Calculations on the reaction O-H* + Hf(NEtMe)4 → O-Hf(NEtMe)3* + HNEtMe (first ligand exchange) on hydroxylated monoclinic HfO2 (-111) with terminal OH, bridging OH and H2O densities of 2.3, 2.3 and 2.3 nm⁻² respectively (periodic cell with a 1.31 nm² cross section) with HSE06-D3(BJ)//r²SCAN+rVV10 yield a calculated band gap of the thin slab before the reaction step (surface states included) of 5.84 eV, a position of the slab's highest filled level on the vacuum scale prior to the reaction step of -7.30 eV, a pre-reaction slab LUMO (vs. vacuum) of -1.46 eV and a calculated energy gap of the thin slab including surface states at the reaction's saddle point of 3.98 eV.

Calculations on the reaction Mg-O-H* + ZnEt2 → Mg-O-ZnEt* + C2H6 (next cycle's ligand exchange; following O-H* + MgCp2 → O-Mg(C5H5)* + CpH and then O-Mg(C5H5)* + H2O → O-Mg(OH)* + CpH; the grafted Mg is bonded to two O and one OH of the surface) on α-cristobalite SiO2(101) with 4.9 single silanols per nm² (1.63 nm² cell) with r²SCAN+rVV10 (remark: other bonds change too; the starting surface has a lower form) yield a calculated energy gap of the thin slab including surface states at the reaction's saddle point of 4.16 eV and a calculated thin-slab band gap including surface states after the reaction and removal of any gaseous product of 4.63 eV.

Calculations on the etch step (*O)(*Si)(*SiCl)SiCl + Cl2(g) → (*O)(*SiCl)SiCl2 + *SiCl (Cl2 breaking the Si-Si back bond; O inserted in one of its back bonds) on Si(100)(2×1) with two Cl atoms per dimer (one on each Si) (periodic slab with a lateral area of 1.18 nm²) with r²SCAN+rVV10 (remark: its k-points omit Γ, so the gap may be too wide) yield a calculated initial thin-slab band gap including surface states of 1.71 eV and a calculated thin-slab band gap including surface states after the reaction step and removal of any gaseous product of 1.63 eV.

With r²SCAN+rVV10, we obtain for the etch step (*Ge)(*Si)Si(OH)2 + H2O(g) + H2O(g) → (*Ge)Si(OH)3 + *SiH + H2O(g) (H2O breaking the Si-Si back bond, with a second H2O as the proton's relay; once the site has reacted with 1 H2O) on (100)-oriented Si0.5Ge0.5 with a 2×1 surface whose dimer atoms each carry one H (at the Si initially bonded to O at 1.64 and 1.65 Å, Si at 2.36 Å and Ge at 2.41 Å, breaking its 2.36 Å bond, 1.22 nm² cell) (remark: its k-points omit Γ, so the gap may be too wide; one random arrangement of the alloy) a calculated initial thin-slab band gap including surface states of 1.71 eV.